compound	case	theory	remark	initial-state Zn 1s binding energy relative to the average for zinc in the defect-free film [eV]	initial-state Zn 1s core-level shift (CLS) from the same atom's binding energy in the pristine structure [eV]
melt-quenched amorphous InGaZnO4 (quench rate 270 K/ps)	Zn atom (bonded to 4 O; 3.85 Å from the defect) at an O vacancy (charge +2; the missing O was bonded to 1 In, 1 Ga and 2 Zn; nearest metals In at 2.2 Å, Ga at 2.4 Å, Zn at 2.4 Å, Zn at 2.5 Å and In at 3.6 Å)	r2SCAN	not checked against measurements; a learned potential made the glass; without the cell's charged background, about 0.2 eV higher per unit of positive charge; with the core hole its sign may differ	-0.57	-0.13
a-InZnO (In:Zn = 1:3)	Zn atom (bonded to 4 O; 3.94 Å from the defect) at an O vacancy (charge +2; the missing O was bonded to 4 In; nearest metals In at 2.2 Å, In at 2.5 Å, In at 2.6 Å, In at 2.6 Å and Zn at 2.9 Å)	r2SCAN	not checked against measurements; a learned potential made the glass; without the cell's charged background, about 0.2 eV higher per unit of positive charge; with the core hole its sign may differ	0.16	0.15